First-principles data

Q: What does DFT (r2SCAN) give for YAg(SO4)2 in P2_1/m?
A: The NN S–O separation is 1.45 Å, the NN Y–O separation is 2.26 Å and the NN Ag–O separation is 2.29 Å.

Q: What does r2SCAN+rVV10 give for FrRuCl6 in R-3m?
A: The NN Ru–Cl separation is 2.30 Å and the NN Fr–Cl separation is 3.78 Å.

Q: What does r2SCAN+rVV10 give for LaAg2SbSe4 in Imma?
A: The NN Ag–Se separation is 2.85 Å, the NN Sb–Se separation is 2.90 Å and the NN La–Se separation is 2.97 Å.

Task: estimate the DFT (r2SCAN) result for MgIn4Ga4 in I4/mmm.
Answer: dNN(Ga–Ga) 2.89 Å, NN In–Ga separation 3.08 Å and NN Mg–In separation 3.18 Å

Q: What does r2SCAN+rVV10 give for CsTaVS5 in P-1?
A: The NN V–S separation is 2.21 Å, the NN Ta–S separation is 2.29 Å and the NN Cs–S separation is 3.41 Å.

Q: What does DFT (r2SCAN) give for La2In5Ge in Pbam?
A: The NN La–Ge separation is 3.16 Å and the dNN(In–In) is 3.26 Å.

Task: estimate the DFT (r2SCAN) result for MoPdPt6 in P4/mmm.
Answer: NN Mo–Pt separation 2.74 Å, dNN(Pt–Pt) 2.74 Å and NN Pd–Pt separation 2.78 Å

Task: estimate the DFT (r2SCAN) result for YSc2Ru2 in P4/mbm.
Answer: NN Sc–Ru separation 2.75 Å and NN Y–Ru separation 2.90 Å

Q: What does r2SCAN+rVV10 give for LiI in Fm-3m?
A: The NN Li–I separation is 2.98 Å.

Task: estimate the DFT (r2SCAN) result for WAlSi in Fdd2.
Answer: NN Al–Si separation 2.55 Å and NN W–Si separation 2.59 Å

Task: estimate the DFT (r2SCAN) result for PtCu2Zn4 in I4/mmm.
Answer: NN Cu–Zn separation 2.59 Å and NN Pt–Zn separation 2.59 Å

Task: estimate the DFT (r2SCAN) result for SrNiUS4 in P21/m.
Answer: NN Ni–S separation 2.16 Å, NN U–S separation 2.67 Å and NN Sr–S separation 2.95 Å

Task: estimate the DFT (r2SCAN) result for Mg3Ag2Ga2 in Immm.
Answer: dNN(Ga–Ga) 2.52 Å, NN Ag–Ga separation 2.62 Å, NN Mg–Ag separation 2.85 Å and NN Mg–Ga separation 2.91 Å

Task: estimate the DFT (r2SCAN) result for Mg16InAl12 in Cm.
Answer: dNN(Al–Al) 2.66 Å, NN Mg–Al separation 2.86 Å, NN In–Al separation 2.88 Å and dNN(Mg–Mg) 3.02 Å

Task: estimate the DFT (r2SCAN) result for Mn4InSnC2 in P-6m2.
Answer: NN Mn–C separation 2.01 Å, NN Mn–In separation 2.87 Å and NN Mn–Sn separation 2.92 Å

Task: estimate the DFT (r2SCAN) result for NiAuZn in Cm.
Answer: NN Ni–Zn separation 2.48 Å, NN Ni–Au separation 2.59 Å and NN Au–Zn separation 2.62 Å